- W on Hf's site near the interface of monoclinic HfO2(001) on amorphous SiO2, 1.1 Å into monoclinic HfO₂ from interface 2, site bonded to 7 O: HSE06 (remark: one site in one model; this method missed its lab check) CTL (+2/+1) relative to the m-HfO₂ VBM 3.10 eV, (+2/+1) defect level below EC of monoclinic HfO₂ 2.58 eV, thermodynamic transition level ε(+2/+1) relative to the valence band maximum of amorphous SiO₂ 3.71 eV, EC − Et (+2/+1, a-SiO₂) 3.76 eV, CTL (+1/0) relative to the m-HfO₂ VBM 3.76 eV, (+1/0) defect level below EC of monoclinic HfO₂ 1.93 eV